Calculated properties

r²SCAN ΔSCF predicts that a Zn atom (neighbours O at 1.90 and 1.96 Å; H at 1.55 Å; nearest metal Zn at 2.98 Å; 1.55 Å from the defect) at an O vacancy holding two H (charge 0; as two H on metals; the missing O was bonded to 3 In and 1 Ga; nearest metals Ga at 1.9 Å, In at 2.3 Å, In at 2.4 Å, In at 2.8 Å and In at 3.6 Å) in reduced-density amorphous InGaZnO<sub>4</sub> (ρ = 5.53 g cm⁻³) (remark: not checked against measurements; a learned potential made the glass; includes a lasting rearrangement of the glass) has a Zn 2p core-level binding energy shift relative to the Zn average in the defect-free film of 0.49 eV.